DFT results

Crystal	Space group	System	Method	Remark	Result
A-type La₂O₃	-	substitutional Ti on the La site (Ti(La)), net spin 1 μB at charge 0 and 0 μB at charge -1, in a metastable form at charge 0	r2SCAN	the spin is unsure; one vibration describes it poorly; the host also self-traps holes; such values missed their lab check	emission linewidth at 0 K for hole capture by the -1 charge state 0.37 eV
beta-Si3N4	P63/m	C on Si's site next to C on Si's site, net spin 0 μB at charge 0 and 1 μB at charge -1, in a metastable form at charge -1	DD-r2SCAN	one charge is never the lowest (negative U); the pair isn't bound at some charges; such values missed their lab check	spectral width of the emission at T = 0 K (e⁻ capture, initial q = 0) 0.58 eV; emission linewidth at 0 K for hole capture by the -1 charge state 0.86 eV
alpha-Al2O3	R-3c	Ag on Al's site, net spin 1 μB at charge +1 and 2 μB at charge 0	HISS	such values missed their lab check	spectral width of the emission at T = 0 K (e⁻ capture, initial q = +1) 0.76 eV
β-Ga2O3	C2/m	Zr on Ga's site next to a vacancy of Ga, on the Ga site with 4 O neighbours at a mean 1.84 Å and the Ga site with 4 O neighbours at a mean 1.84 Å, net spin 1 μB at charge -1 and 0 μB at charge -2, in a metastable form at charge -1	HSE06	it has rearranged away from the named sites; one charge is never the lowest (negative U); such values missed their lab check	spectral width of the emission at T = 0 K (e⁻ capture, initial q = -1) 0.58 eV